Computed values

formula, system, theory, remark, result
ferroelectric orthorhombic HfO2, "Ti_Hf–H_i complex, charge state -2, total spin 1/2, approximate point group C1", DD-PBE0 on HSE06 geometries, the electron may be partly the host's own, net spin magnetization summed over all H sites 0.01 electrons; net spin magnetization summed over all Hf sites 0.02 electrons; net spin magnetization summed over all O sites 0.06 electrons; net spin magnetization summed over all Ti sites 0.92 electrons
"Ge(110), with one H on each top Ge atom, after adsorbing 8.8 O per nm²", "reaction H2O(g) → O(surface) + H2(g), 1.36 nm² cell", RPBE//r2SCAN+rVV10, r2SCAN+rVV10 missed its lab check on metals, mean ΔE_rxn from zero up to this coverage -0.04 eV
protolytic elimination of HCl from MoCl3F2 + HF to form MoCl2F3 in the gas phase, -, PBE0-D3(BJ)//ωB97X-D3(BJ), the same calculation in ωB97M-V missed its lab check on activation energies; the saddle lies below the separated products, doublet TS enthalpy relative to isolated reactants (T = 298 K) -6.5 kJ/mol
O dangling bond backed by one Si near the interface of SiO2 on Si0.5Ge0.5(001) with the in-plane lattice constant of Si, "5.3 Å into the amorphous SiO2 from interface 1, total charge 0, reaction: O-H + H′2 → O-H′ + HH′", DFT-HSE06, one path at one site in one model; the products have a lower arrangement; this method missed its lab check, "energy of the reaction end point, taking the isolated charge-neutral passivated site plus H2(g) as zero 0.08 eV"
"short-circuited Rh/o-Hf0.5Zr0.5O2/Rh heterostructure (polar Pca2_1 phase, all layers (111)-oriented)", "6 cation planes thick, ordered alloy, fcc Rh strained to fit the film, abrupt single-domain model, polarization counted from cubic fluorite, with 1 O added for each outermost cation at its top interface, at the top electrode", RPBE on r2SCAN+rVV10 geometries, the same calculation in r2SCAN+rVV10 missed its lab check; includes any change in the interface's bonding, ΔφBn on switching P from pointing toward the electrode to pointing away from it -0.16 eV
AlN, "Au_Al, charge 0, spin 1, about C1 symmetry, nucleus: N with 3 Al at 1.87 to 1.88 Å and 1 Au at 2.17 Å, 2.17 Å from the atom with the most spin", PBEsol on HSE06 geometries, -, ¹⁴N isotropic hyperfine coupling constant 8.99 MHz; dipolar hyperfine coupling T of ¹⁴N (A∥ = A_iso + 2T) 7.33 MHz; ¹⁴N nuclear quadrupole coupling constant 3.48 MHz; Voronoi atomic spin population ρ 0.325 electrons
amorphous In-Ga-Zn oxide (In:Ga:Zn = 1:1:4), "O atom (bonded to 4 Zn at 1.95 to 2.02 Å), defect-free, quenched sample 5", DFT-r2SCAN, "such values missed their lab check; a learned potential made the glass; the sign means little, as η is near 1", electric quadrupole coupling constant C_Q of the O-17 nucleus 1.71 MHz; EFG tensor asymmetry 0.91
"thermal ALD of Cu on Cu(111) from Cu(hfac)2, then O2, then H2", "doses: 10 Pa for 2 s then 100 Pa for 10 s then 100 Pa for 10 s, with 5 s purges, hfac: hexafluoroacetylacetonate", a mean-field microkinetic model on rev-vdW-DF2 (worse than guessing on published processes), "this model missed its lab check; the precursor already loosens a ligand as it lands; the model has no sink for the precursor's carbon, so any that stays limits growth; saturation is unsure, as dense layers rebuild the surface; self-limited growth", net Cu gain per ALD cycle at a substrate temperature of 400 °C 1.9 atoms/nm²
"gallium zinc oxide (amorphous, 2 Ga per 1 Zn)", "O atom (bonded to 2 Ga and 1 Zn at 1.80 to 1.98 Å), no defects, quench #6", DFT-r2SCAN, such values missed their lab check; a learned potential made the glass, electric quadrupole coupling constant C_Q of the O-17 nucleus 5.23 MHz; EFG tensor asymmetry 0.82
amorphous In-Zn oxide (In:Zn = 1:3), "O atom (bonded to 1 In and 3 Zn at 1.98 to 2.06 Å), defect-free, quenched sample 7", HSE06 on r2SCAN geometries, "such values missed their lab check; a learned potential made the glass; the sign means little, as η is near 1", electric quadrupole coupling constant C_Q of the O-17 nucleus 1.44 MHz
an intermediate of the gas-phase ligand exchange Ir(cod)Cp + AlCl3 → Ir(cod)Cl + AlCpCl2, "singlet, with both the old and the new bonds; cod: 1,5-cyclooctadiene", r2SCAN-D4//ωB97X-D3(BJ), not checked against measurements, ΔH_298 with respect to the isolated reactants -38.8 kJ/mol
pristine Mo(110), "band of the rock of CH3 bonded to Al (the lower in wavenumber of 2 such; one mode per cell) at the reacting site after the step AlMe2(OiPr) → AlMe(OiPr)* + Me*, cell area 1.1 nm²", rev-vdW-DF2, such values missed their lab check in r2SCAN+rVV10; the product may have lower forms, band position (harmonic approximation) 603 cm⁻¹